[DFT (PBEsol)] CuTh2 in No. 140, lattice fixed to that of Th2Au: lowest optical phonon frequency at Γ (imaginary shown as negative) = 14.48 cm^-1
[DFT (PBEsol)] K2NaCl3 in P-3m1: lowest optical phonon frequency at Γ (imaginary shown as negative) = 76.51 cm^-1, average ε_∞ = 2.457, zero-frequency electronic refractive index (directional average) = 1.567, extraordinary minus ordinary refractive index = 0.006
[PET-OMat-S (machine-learned potential)] ordered Hf0.75Zr0.25 in No. 25, under biaxial strain of +2.4% in the (010) plane: lowest optical phonon frequency at Γ (imaginary shown as negative) = 66.10 cm^-1
[MS2] hafnium disulfide (HfS2), atomically thin sheet: lowest optical phonon frequency at Γ (imaginary shown as negative) = 157.4 cm^-1
[PET-OMat-S (machine-learned potential)] silicon tetrafluoride (SiF4), atomically thin sheet: lowest optical phonon frequency at Γ (imaginary shown as negative) = 147.8 cm^-1
[PET-OMat-S (machine-learned potential)] WZrB4 in No. 187: lowest optical phonon frequency at Γ (imaginary shown as negative) = 91.82 cm^-1
[DFT (PBEsol)] ordered Sn0.5Ge0.5Se0.5Te0.5 in No. 25, under biaxial strain of -0.75% in the (001) plane: lowest optical phonon frequency at Γ (imaginary shown as negative) = 38.95 cm^-1
[DFT (PBEsol)] Al2Th3 in No. 127, ε_biax = +3% in the (001) plane, all other strains zero: lowest optical phonon frequency at Γ (imaginary shown as negative) = 34.97 cm^-1
[DFT (PBE)] La2NP in No. 166, ε_biax = +1% in the (0001) plane, all other strains zero: lowest optical phonon frequency at Γ (imaginary shown as negative) = -124.6 cm^-1
[MACE-MPA-0 (machine-learned potential)] WZr5N6 in No. 12: lowest optical phonon frequency at Γ (imaginary shown as negative) = -66.72 cm^-1
[DFT (PBEsol)] lonsdaleite (C) in P63/mmc, -2% biaxial strain in the (0001) plane (remark: doubtful): lowest optical phonon frequency at Γ (imaginary shown as negative) = 537.3 cm^-1
[PET-OMat-S (machine-learned potential)] CuRhSbAs in No. 156: lowest optical phonon frequency at Γ (imaginary shown as negative) = 84.70 cm^-1
[DFT (PBEsol)] YGaN2 in No. 160: lowest optical phonon frequency at Γ (imaginary shown as negative) = 96.08 cm^-1, average ε_∞ = 7.535, zero-frequency electronic refractive index (directional average) = 2.745
[SevenNet-0 (machine-learned potential)] CuTlO in No. 63 (remark: doubtful: it relaxed to a cell whose proportions differ from the given one's by over 8%): lowest optical phonon frequency at Γ (imaginary shown as negative) = -89.77 cm^-1
[DFT-LDA] delta-tungsten mononitride, under biaxial strain of -1.5% in the (0001) plane: lowest optical phonon frequency at Γ (imaginary shown as negative) = 501.4 cm^-1
[DFT (PBE)] Na2HCl in No. 166, under biaxial strain of +1% in the (10-10) plane: lowest optical phonon frequency at Γ (imaginary shown as negative) = 117.3 cm^-1, average ε_∞ = 2.756, zero-frequency electronic refractive index (directional average) = 1.660
[PBE+D3(BJ)] hafnium ditelluride (HfTe2) in No. 164, under biaxial strain of +1% in the (0001) plane: lowest optical phonon frequency at Γ (imaginary shown as negative) = 99.63 cm^-1
[DFT (PBEsol)] Ba2ZnN2 in I4/mmm, -2% biaxial strain in the (100) plane: lowest optical phonon frequency at Γ (imaginary shown as negative) = 58.43 cm^-1
[PET-OMat-S (machine-learned potential)] V7WN8 in No. 164: lowest optical phonon frequency at Γ (imaginary shown as negative) = 55.20 cm^-1
[DFT (PBEsol)] ZnLiAgS2 in No. 119: lowest optical phonon frequency at Γ (imaginary shown as negative) = -56.68 cm^-1
[MACE-MPA-0+D3(BJ) (machine-learned potential)] BiCuAsCl in No. 160: lowest optical phonon frequency at Γ (imaginary shown as negative) = 17.91 cm^-1
[DFT (PBE)] cubic tungsten(VI) oxide, under uniaxial strain of -1% in the [001] direction: lowest optical phonon frequency at Γ (imaginary shown as negative) = -316.2 cm^-1
[DFT (PBEsol)] copper diphosphide (CuP2) in No. 14, under uniaxial strain of +0.8% in the [010] direction: lowest optical phonon frequency at Γ (imaginary shown as negative) = 92.43 cm^-1
[MACE-MPA-0 (machine-learned potential)] Tl2Sc3Mg3 in No. 38: lowest optical phonon frequency at Γ (imaginary shown as negative) = 54.19 cm^-1